PET-OMat-S (machine-learned potential) run on Y2In(10-10) surface in P63/mmc, #194, 13.8 Å thin film finished: surface energy γ = 1.01 J/m2
SevenNet-l3i5 (machine-learned potential) run on MoNi(110) surface in P4/mmm, #123, 11.1 Å thin film finished: surface energy γ = 2.16 J/m2
GGA-PBEsol run on GaAlNAs in P3m1, (11-20) surface, 5.3 Å film finished: surface energy γ = 0.46 J/m2
r2SCAN meta-GGA run on orthorhombic OsB2(100) surface in Pmmn, #59, 7.2 Å thin film (remark: doubtful: it includes the strain energy of another functional's geometry) finished: surface energy γ = 2.67 J/m2